a collision-limit estimate on r2SCAN-D4//PBE0-D3(BJ) run on gas-phase reaction LaCp2(CF3) → LaCp2 + CF3 (remark: not checked against measurements) finished: log10 of the upper-bound first-order rate constant (s⁻¹) in the high-pressure limit at 200 °C = -16.8, log10 of the upper-bound first-order rate constant (s⁻¹) in the high-pressure limit at 300 °C = -10.7, log10 of the upper-bound first-order rate constant (s⁻¹) in the high-pressure limit at 400 °C = -6.5
a collision-limit estimate on ωB97M(2)//PBE0-D3(BJ) run on gas-phase reaction LaMe3 → LaMe2 + Me (remark: not checked against measurements) finished: log10 of the upper-bound first-order rate constant (s⁻¹) in the high-pressure limit at 200 °C = -10.8, log10 of the upper-bound first-order rate constant (s⁻¹) in the high-pressure limit at 300 °C = -5.9, log10 of the upper-bound first-order rate constant (s⁻¹) in the high-pressure limit at 400 °C = -2.4
a collision-limit estimate on CCSD(T)//PBE0-D3(BJ) run on gas-phase reaction Ti(OMe)3(OEt) → Ti(OMe)2(OEt) + OMe (remark: not checked against measurements) finished: log10 of the upper-bound first-order rate constant (s⁻¹) in the high-pressure limit at 200 °C = -24.1, log10 of the upper-bound first-order rate constant (s⁻¹) in the high-pressure limit at 300 °C = -16.4, log10 of the upper-bound first-order rate constant (s⁻¹) in the high-pressure limit at 400 °C = -11.0
a collision-limit estimate on r2SCAN-D4//PBE0-D3(BJ) run on gas-phase reaction NF2Cl → NF2 + Cl (remark: not checked against measurements) finished: log10 of the upper-bound first-order rate constant (s⁻¹) in the high-pressure limit at 200 °C = 0.9, log10 of the upper-bound first-order rate constant (s⁻¹) in the high-pressure limit at 300 °C = 3.7, log10 of the upper-bound first-order rate constant (s⁻¹) in the high-pressure limit at 400 °C = 5.6